First-principles data

* vacant As site near the interface of Al2O3 with As-terminated GaAs(001), 3.6 Å into the GaAs from interface 1, the upper As-terminated (001) face of GaAs against Al2O3, at a site bonded to 4 Ga: hybrid DFT (HSE06) (remark: one site in one model; one charge is only metastable; includes a wider rearrangement of the stack; the defect moves or rebonds away from this site; this method missed its lab check) ε(+3/+1) − E_VBM, GaAs -0.14 eV, E_CBM(GaAs) − ε(+3/+1) 1.39 eV, (+3/+1) charge transition level above the VBM of amorphous Al2O3 3.82 eV, EC − Et (+3/+1, a-Al2O3) 1.62 eV, ε(+2/+1) − E_VBM, GaAs -0.51 eV, E_CBM(GaAs) − ε(+2/+1) 1.76 eV
* a Ga vacancy near the interface of HfO2 on GaAs(110), 7.1 Å into the GaAs from interface 2, the lower (110) face of GaAs against HfO2, at a site bonded to 4 As: DFT (r2SCAN) (remark: one site in one model; a metastable level in HSE06; the defect moves or rebonds away from this site; the same calculation in HSE06 missed its lab check) ε(+3/+2) − E_VBM, GaAs 0.07 eV, ε(+1/0) − E_VBM, GaAs 0.28 eV, ε(+1/-1) − E_VBM, GaAs 0.11 eV